| crystal | space group | case | functional | remark | result |
|---|---|---|---|---|---|
| (101) face of alpha-cristobalite SiO2 carrying 4.9 hydroxyls per square nanometre as single silanols | - | surface O atom (bonded to H and Si, and to Hf of the adsorbate; level with the adsorbate-free surface's top heavy atom) beside the adsorbed product of the step Hf-O-H* + AlMe3 → Hf-O-AlMe2* + CH4 (earlier: HfCl4 binds at O-H and loses Cl as HCl, then H2O replaces the grafted group's Cl with OH, releasing HCl (three times)), adsorbed at an areal density of 0.61/nm² | r²SCAN on r²SCAN+rVV10 geometries | the product may have lower forms | Bader charge of O (ground state) -1.46 e; Bader charge of O (with the core hole, counting its charge) -0.89 e |
| baddeleyite-type HfO2 | - | (N(O)–V(O)) defect complex, charge state +3, at the O site coordinated by 3 Hf at 2.04–2.14 Å | r2SCAN | - | Bader charge of O (one atom 2.9 Å from the defect's centre) -1.37 e; Bader charge of Hf (one atom 2.9 Å from the defect's centre) 2.63 e; Bader charge of O (one atom 3.0 Å from the defect's centre) -1.33 e; Bader charge of Hf (one atom 3.1 Å from the defect's centre) 2.61 e; Bader charge of O (one atom 3.3 Å from the defect's centre) -1.34 e; Bader charge of Hf (one atom 3.5 Å from the defect's centre) 2.60 e |
| InGaZnO4 | P2/m | Al on Ga's site next to interstitial F, Ga and Zn ordered in rows, charge -1 | r2SCAN | - | Bader charge of O (mean over 2 atoms 1.9 Å from the defect's centre) -1.40 e; Bader charge of O (one atom 2.0 Å from the defect's centre) -1.38 e; Bader charge of Zn (mean over 2 atoms 2.5 Å from the defect's centre) 1.38 e; Bader charge of O (one atom 2.5 Å from the defect's centre) -1.37 e; Bader charge of O (one atom 2.8 Å from the defect's centre) -1.42 e; Bader charge of O (mean over 3 atoms 3.1 Å from the defect's centre) -1.28 e |
| amorphous Al2O3 with 7.2 OH groups/nm² | - | O atom (bonded to C and Hf, and to Al of the surface; O-C 1.42 Å, O-Hf 2.23 Å, O-surface Al 1.78 Å) of intact adsorbed Hf(OMe)4, adsorbed at an areal density of 0.90/nm² | r²SCAN on r²SCAN+rVV10 geometries | one small patch, and a learned potential made the glass; the surface is metastable, as it has a lower form; partly dissociated, with a bond stretched by over 18%; a bond of the surface opens | Bader charge of O (ground state) -1.36 e; Bader charge of O (with the core hole, counting its charge) -0.78 e; adsorbate's gain of Bader electrons with the core hole (which overstates the charge transfer) 0.14 |